## CaPtPdGa2 in P4/nmm
r2SCAN results
average DOS within approximately ±0.2 eV of the Fermi level: 0.438 states/eV per atom

## InTa4C2P in P-6m2, #187, hafnium-on-tantalum substitution (Hf_Ta) (site 1 of 2), on 1 of 16 sublattice sites
LDA results
average DOS within approximately ±0.4 eV of the Fermi level: 0.370 states/eV per atom

## Sn2Si5CGe6 in P1, #1, neutral antisite silicon on the tin sublattice (Si_Sn) (site 2 of 2), vs. pure elements, 28 atoms/cell
MACE-MPA-0 (machine-learned potential) results
formation enthalpy: -0.17 eV

## Ga3Ni2Ca3(010) in C2/m, #12, 4.1 Å thick
HSEsol results
remark: doubtful: it includes the strain energy of another functional's geometry
specific surface energy: 0.97 J/m^2

## CuPtBa2 in R3m, #160
r2SCAN results
a: 4.497 Å
length of lattice vector c: 25.34 Å
mass density: 5.986 g/cm³
mean nearest-neighbor separation: 2.940 Å
shortest interatomic distance: 2.596 Å

## 1T-NbSe2 in P-3m1, #164, strontium-on-niobium substitution (Sr_Nb), on 1 of 9 sublattice sites
r2SCAN+rVV10 results
average DOS within approximately ±0.4 eV of the Fermi level: 0.466 states/eV per atom

## GaNi2P, (010) film, approximately 8 Å thick, indexed in the ordered unit cell, with Sb on the outermost P sites
r2SCAN results
vacuum work function: 4.67 eV

## Pt2ZrS3Se3 in P3m1, #156, chlorine-on-selenium substitution (Cl_Se) (site 2 of 3), on 1 of 12 sublattice sites
rVV10 results
average DOS within approximately ±0.4 eV of the Fermi level: 0.263 states/eV per atom

## Ga2TeSe in P-6m2, #187, arsenic-on-tellurium substitution (As_Te), on 1 of 8 sublattice sites
r2SCAN+D3(BJ) results
remark: doubtful
substitution energy E_sub: 0.84 eV

## AgPt6W in P4/mmm, #123, neutral platinum-site vacancy (V_Pt) (next to 8 Pt and 4 W), vs. pure elements, 32 atoms/cell
MS-B86bl results
formation enthalpy: 1.56 eV

## Ti5Se4 in I4/m, #87, sodium-on-titanium substitution (Na_Ti) (7-fold site), 6.67% Na-doped
r2SCAN results
length of lattice vector c: 3.553 Å
average bond length at the dopant site (7 nearest neighbors): 2.788 Å
volumetric strain based on volume per atom: 3.446 %

## LiNaSeO4 in I-4, #82
r2SCAN results
remark: doubtful
hole eff. mass (directional harmonic avg.): 7.914 mₑ

## Pd9Mn2Zr in P4/mmm, #123, neutral manganese-site vacancy (V_Mn), simulation box of 24 atoms
PBEsol+DMFT results
maximum PM-phase persistent d-shell moment: 4.078 μ_B
maximum short-time (τ = 0) d-shell moment: 4.158 μ_B

## Al2Ru in I4/mmm, #139, palladium-on-ruthenium substitution (Pd_Ru), on 1 of 16 sublattice sites
HSE06 results
substitution energy E_sub: 1.10 eV

## RhMnHf2, (110) film, approximately 9 Å thick, with Ir on the outermost Mn sites
PBEsol results
vacuum work function: 4.38 eV

## Cd2MgSSe2 in Cmc2_1, #36
HSE03 results
calculated VBM–CBM gap: 2.23 eV

## PdSe6I2 in P-1, #2, sheet, 1-layer slab
HSE06+D3 results
cleavage energy Ecl: 0.22 J/m^2

## NbTa4Ti2 in P-1, #2, neutral antisite tantalum on the niobium sublattice (Ta_Nb), vs. pure elements, 35 atoms/cell
r2SCAN results
formation enthalpy: 0.07 eV

## In3Hg2Ag3Te6Se2 in P1, #1
HISS results
hole eff. mass (directional harmonic avg.): 0.197 mₑ
ΔE_mix vs. P-4 Ag3Hg2In3Te8 and P-4 Ag3Hg2In3Se8: 9.751 meV/atom

## Al3NiY(010) in Pnma, #62, 8.0 Å thick
rev-vdW-DF2 results
calculated VBM–CBM gap: 0.00 eV

## TiCu2Al in Fm-3m, Pt substituting for Al, 1 in 8
PBEsol results
average DOS within approximately ±0.4 eV of the Fermi level: 0.407 states/eV per atom

## Cu3AsSe4 in P-43m, #215, phosphorus-on-selenium substitution (P_Se), 12.5% P-doped
LDA results
average DOS within approximately ±0.4 eV of the Fermi level: 0.457 states/eV per atom

## Pt2CoFe5 in I4/mmm, #139, neutral antisite platinum on the cobalt sublattice (Pt_Co), simulation box of 32 atoms
PBEsol+DMFT results
maximum PM-phase persistent d-shell moment: 2.103 μ_B
maximum short-time (τ = 0) d-shell moment: 2.544 μ_B

## BeZnCd4Te6 in Cm
PET-MAD-S 1.6 (machine-learned potential) results
volume: 31.5 Å³ per atom